Computed values

## phosphorus-doped TiO$_2$ (anatase) with titanium vacancies (Ti sites per 16 f.u.: 4 substituted, 1 empty), lowest-energy config. found, stress σ = 0, s.g. P1
DFT (PBEsol) results
remark: not checked against measurements
lowest Γ-point optical phonon frequency (47-atom cell, no LO-TO splitting): 62 cm^-1
highest Γ-point optical phonon frequency (47-atom cell, without LO-TO splitting): 1232 cm^-1

## a free-standing (111) film of 6 cation layers cut from polar orthorhombic (Pca21) Hf0.5Zr0.5O2, polar axis c, Hf and Zr in alternate planes, with 1 × (OH⁻ added on the positive face and H⁺ added on the negative face), doped with 1 Sr for Hf and 1 O vacancy per 45 Å² cell, dopants in the middle layers
r2SCAN+rVV10 results
remark: not checked against measurements; the doped film is only metastable; includes a rearrangement of a face; sensitive to the arrangement of H; its sign can depend on which middle layer the dopants took
vacuum-level step change ΔΔE_vac (doped minus undoped, positive minus negative side of the polarisation): 1.06 eV

## (Al, Mo) co-doped monoclinic HfO$_2$ (P21/c) with 6.25% Al and 3.12% Mo on the cation sites, no applied stress, one SQS realization with cell contents Hf$_{29}$Al$_2$MoO$_{64}$
DFT (PBEsol) results
remark: not checked against measurements
energy relative to the polar orthorhombic Pca2_1 phase: -55.6 meV per formula unit

## rutile germanium dioxide (P4$_2$/mnm), zinc at the germanium position, charge -1, spin 1/2, about D2h symmetry, nucleus: Ge with 6 O at 1.87 to 1.91 Å, 5.32 Å from the atom with the most spin, mean of 4 alike
HSE06 hybrid DFT results
⁷³Ge quadrupolar coupling constant: 17.8 MHz
η: 0.82
spin-up minus spin-down electron count in the atom's Voronoi cell: 0.000 electrons

## ordered Mg$_{0.75}$Cd$_{0.25}$Te (P$\bar{4}$3m), zirconium at the cadmium position, atomically ordered alloy
r2SCAN+rVV10 with HSE06 band edges results
ZPL position for electron capture by a center of charge +2: 1.64 eV
structural relaxation energy after a defect of charge +2 captures an electron: 0.26 eV
mean energy of the phonons coupled to electron capture by a center of charge +2: 26 meV
lower limit of the Huang-Rhys parameter for electron capture at q = +2: 10.0
classical electron capture barrier ΔE$_b$ (initial charge +2): 1.86 eV
free-to-bound emission linewidth at 300 K (electron capture in charge state +2): 0.28 eV

## reaction Ru(C6H6)(tmm)* → Ru(tmm)* + C6H6* on Ru(0001) precovered with 7.5 NH per nm², 1.59 nm² cell, tmm: trimethylenemethane
r2SCAN+rVV10//rev-vdW-DF2 results
remark: the same calculation in rev-vdW-DF2 missed its lab check on clean surfaces' barriers; the layer has a lower arrangement that the search missed; the path may rise further; only an estimate, as no saddle converged
transition-state energy relative to the adsorbed reactant: 1.08 eV

## (010) β-Ga$_2$O$_3$ hydroxylated to 5.8 bridging and 5.8 terminal OH/nm², Zn atom (in HOZn; bonded to O, and to 3 O of the surface) of the adsorbed product of the step O-ZnEt* + H2O → O-Zn(OH)* + C2H6 (earlier: ZnEt2 binds at O-H and loses Et as C2H6), adsorbate coverage of 0.73 per nm²
r2SCAN on r2SCAN+rVV10 geometries results
remark: the product may have lower forms
Bader effective charge of zinc in the ground state: 1.36 e
Q$_{Bader}$ of Zn (final state, incl. core-hole charge): 1.97 e
Bader electrons gained by the adsorbate upon core-hole creation (overestimates the charge transfer): 0.35

## AlSb (F-43m), interstitial Fe, charge +1, 3 unpaired electrons, no free-carrier scattering, 1e20 defects/cm³
PBEsol (partly with r2SCAN force constants) + T-matrix and Boltzmann transport results
remark: the same calculation in r2SCAN missed its lab check on dopants that give free carriers; the defect's scattering is probably a little low; leaves out scattering by the defect's spin or reorientation; sensitive to a small gap between the defect's levels
mode-averaged phonon-defect scattering rate at ν = 0.5 THz: 0.12 ns⁻¹
mode-averaged phonon-defect scattering rate at ν = 1 THz: 5.0 ns⁻¹
mode-averaged phonon-defect scattering rate at ν = 1.5 THz: 63 ns⁻¹
mode-averaged phonon-defect scattering rate at ν = 2 THz: 40 ns⁻¹
mode-averaged phonon-defect scattering rate at ν = 3 THz: 21 ns⁻¹

## amorphous oxide of Ga and Zn in the atomic ratio 1:1, O atom (bonded to 2 Ga and 1 Zn; 2.61 Å from the defect) at an O vacancy holding one H (charge +1; as H on metal; the missing O was bonded to 1 Ga and 3 Zn; nearest metals Zn at 2.0 Å, Zn at 2.0 Å, Ga at 2.1 Å, Zn at 2.1 Å and Ga at 3.2 Å)
r2SCAN meta-GGA results
remark: not checked against measurements; a learned potential made the glass; without the cell's charged background, about 0.2 eV higher per unit of positive charge; with the core hole its sign may differ
ΔE$_B$(O 1s, initial state) with respect to the pristine-film O average: 0.14 eV
initial-state ΔBE(O 1s) vs. the same atom without the defect: -0.05 eV

## zinc-blende GaP (F-43m), Mg on Ga's site next to Te on P's site, charge 0, atom: Mg with 3 P at 2.43 Å and 1 Te at 2.72 Å, part of the defect
r2SCAN ΔSCF results
remark: such values missed their lab check, which had only other elements; one k-point can split like atoms by about 0.3 eV; the frozen core may make Mg's shifts 10 to 20% too large
Mg 2p BE shift referenced to the magnesium-on-gallium defect with charge -1: 0.53 eV
initial-state term of ΔE$_B$(Mg 2p) (reference: Mg on the Ga site, defect charge -1): 0.55 eV
final-state contribution to the Mg 2p core-level shift relative to Mg on the Ga site in charge state -1: -0.02 eV

## reaction SiH3CH3* → CH3* + SiH3* on Si-terminated NbSi2(10-12) precovered with 7.8 CH3 per nm², cell cross-section 1.53 nm^2
rev-vdW-DF2 results
remark: not checked against measurements; the surface itself rearranges; the layer rearranges into a higher form than its reference, and a lower one may exist; may include a further rebuilding of the surface
reaction energy with each species adsorbed separately: 0.41 eV

## interstitial O in amorphous Ga-Zn-O with an Ga/Zn atomic ratio of 2/1, at a site where it rests at charge 0 as a peroxide ion, with O bonded to Ga at 1.89 Å, Ga at 2.00 Å, Zn at 2.45 Å, and O bonded to Zn at 1.97 Å, Ga at 2.07 Å
HISS results
remark: a learned potential made the glass; not checked against measurements, and a related check on crystals missed; a single hole may be bound too weakly; one site in one model
trap depth E$_c$ − E$_t$ (0/-): 1.37 eV

## amorphous In-Zn oxide (In:Zn = 5:1), O atom (neighbours Zn at 1.90 Å (which has 4 O), In at 2.05 Å (5 O), In at 2.21 Å (4 O), In at 2.38 Å (6 O); 2.36 Å from the defect) at an O vacancy (charge 0; the missing O was bonded to 3 In; nearest metals In at 1.8 Å, In at 1.9 Å, In at 2.4 Å, Zn at 3.0 Å and In at 3.8 Å)
LAK with a full core hole on r2SCAN geometries results
remark: such values missed their lab check; a learned potential made the glass
O K-edge XANES onset shift (same atom, with defect minus without): -0.55 eV
O K-edge XANES centroid shift (same atom, with defect minus without): -0.35 eV

## decomposition of Rh(C$_2$H$_4$)$_2$* to Rh(C$_2$H$_4$)* + C$_2$H$_4$* on Al(CH$_3$)-covered Al/Rh-terminated RhAl(110) at 4.0 Al(CH$_3$)/nm², cell cross-section 1.01 nm^2
r2SCAN+rVV10//rev-vdW-DF2 results
remark: the same calculation in rev-vdW-DF2 missed its lab check on clean surfaces' barriers
transition-state energy relative to that on the clean surface, both referenced to the gas phase: -0.36 eV

## H-saturated Ge(110) (one H bonded to each top Ge atom) after 8.8 H per nm² has been adsorbed, removal of one surface atom as GeH2(g), 1.36 nm^2 surface supercell
rev-vdW-DF2//r2SCAN+rVV10 results
remark: not checked against measurements; a rebuilt layer, which a real surface needn't reach; an upper bound
lowest removal energy found among the sites, with any ligands supplied by the surface: 2.02 eV

## subsurface N_i in Cu(111), N coverage 9.9 atoms/nm² (5 per cell), most weakly bound atom at its most stable site 2.15–4.3 Å below the surface, the rest staying adsorbed
rev-vdW-DF2 results
remark: the layer reconstructs the surface, and other reconstructions may be lower; metastable, as a structure with two adatoms bonded lies lower
wavenumber ν̃ of the lowest of three localised nitrogen vibrations in a static lattice: 498 cm^-1
median of the three nitrogen vibration frequencies in the rigid-lattice approximation: 503 cm^-1
N vibrational frequency (highest of three modes, frozen lattice): 520 cm^-1